Computed values

Crystal	Symmetry	System	Method	Remark	Result
LiTa3O8	C2/c	O vacancy, site 8f at 0.15 0.05 0.06	r²SCAN with HSE06 band edges	further charges may be stable	(+/2+) double donor level above the valence band 3.76 eV; (+/2+) double donor level below the conduction band 1.18 eV; (0/+) donor level above the valence band 3.94 eV; donor ionization energy (0/+) 1.00 eV
InSiP$_{3}$	Pnma	selenium-for-phosphorus substitution, Wyckoff position 4c at (0.13, 0.25, 0.1), growth conditions giving the defect its lowest formation energy	r²SCAN with HSE06 band edges	-	formation energy E$_{f}$ of the defect with charge +1 for a Fermi level at the top of the valence band 0.44 eV; formation energy E$_{f}$ of the defect with charge 0 for a Fermi level at the top of the valence band 0.93 eV; formation energy E$_{f}$ of the defect with charge -1 for a Fermi level at the top of the valence band 1.58 eV
triclinic CaGe$_{2}$O$_{5}$	-	native calcium interstitial	r²SCAN with HSE06 band edges	-	N$_{unpaired}$ (q = +2) 0.00; N$_{unpaired}$ (q = +1) 1; N$_{unpaired}$ (q = 0) 0.00
RbH$_{2}$PO$_{3}$	P2$_{1}$/c	fluorine-for-oxygen substitution, on the 4e position, fractional coordinates 0.45, 0.51, 0.85	r²SCAN with HSE06 band edges	further charges may be stable	ZPL position for hole capture by a center of charge -1 4.36 eV; lattice relaxation energy for hole capture by the -1 charge state 2.36 eV; average phonon energy for hole capture in charge state -1 71 meV; lower bound on the Huang–Rhys factor S for hole capture in charge state -1 33.3; classical hole capture barrier (q = -1) 0.42 eV; emission peak energy for radiative hole capture in charge state -1 2.00 eV